B substituting for Si in α-cristobalite SiO2 [P41212] (25% B) was studied in DFT (LDA), where its total spin moment m_s of the cell equals 1 μB and its largest local magnetic moment (spin contribution) equals 0.189 μB. In substituting for Ti in Mn2TiSnO6 [R3] (1 in 4) was studied in DFT-r2SCAN, where its total spin moment m_s of the cell equals 1 μB and its largest local magnetic moment (spin contribution) equals 4.157 μB. Within DFT-PBE, the neutral Vac_O defect (4-fold site) in tetragonal TiSrO3 (40-atom host supercell) (remark: doubtful: the moment doesn't fit the electron count, so bands are partly filled on this k-mesh) is found to have a total spin moment m_s of the cell of 1.489 μB and a largest local magnetic moment (spin contribution) of 0.162 μB. The Pb_In defect (site 2 of 2) in Ga2InN3 [P3m1] (1 in every 6 substituted) was studied in DFT (LDA) (remark: doubtful), where its total spin moment m_s of the cell equals 0.122 μB and its largest local magnetic moment (spin contribution) equals 0.042 μB. P substituting for O in ilmenite-type LiAsO3 [R-3] (1 in 24) was studied in DFT (LDA), where its total spin moment m_s of the cell equals 1 μB and its largest local magnetic moment (spin contribution) equals 0.721 μB. Within DFT-PBE, the Ga_Zn defect in ZnHgSeTe [R3m] (1 in every 7 substituted) (remark: doubtful: the moment doesn't fit the electron count, so bands are partly filled on this k-mesh) is found to have a total spin moment m_s of the cell of 0.774 μB and a largest local magnetic moment (spin contribution) of 0.149 μB. Within WC, the Na_Ba defect in MnTiBa2O6 [Fm-3m] (1 in every 8 substituted) (remark: not the ground state) is found to have a total spin moment m_s of the cell of 11 μB and a largest local magnetic moment (spin contribution) of 2.338 μB. Within PBE+D3(BJ), a neutral Rb vacancy in CsRb3H4 [Pm-3m] (32-atom cell) (remark: doubtful: the moment doesn't fit the electron count, so bands are partly filled on this k-mesh) is found to have a total spin moment m_s of the cell of 0.877 μB and a largest local magnetic moment (spin contribution) of 0.106 μB. Within DFT-PBE, the Sn_Al defect (site 2 of 3) in akdalaite (HAl5O8) (1 in every 10 substituted) (remark: doubtful) is found to have a total spin moment m_s of the cell of 0.125 μB and a largest local magnetic moment (spin contribution) of 0.020 μB. The neutral Vac_Cd defect (next to 4 Se) in Cd3SSe2 [I-4m2] (30-atom host supercell) was studied in DFT-PBE (remark: doubtful: the moment doesn't fit the electron count, so bands are partly filled on this k-mesh), where its total spin moment m_s of the cell equals 1.25 μB and its largest local magnetic moment (spin contribution) equals 0.226 μB. Within DFT-PBEsol, a neutral N vacancy (next to 1 Ge and 2 Si) in Ge3Si3N8 [P31c] (28-atom cell) (remark: doubtful) is found to have a total spin moment m_s of the cell of 0.500 μB and a largest local magnetic moment (spin contribution) of 0.069 μB. Within DFT (LDA), the neutral Li_i defect in VWS4 [P-6m2] (24-atom host supercell) is found to have a total spin moment m_s of the cell of 0.003 μB and a largest local magnetic moment (spin contribution) of 0.001 μB.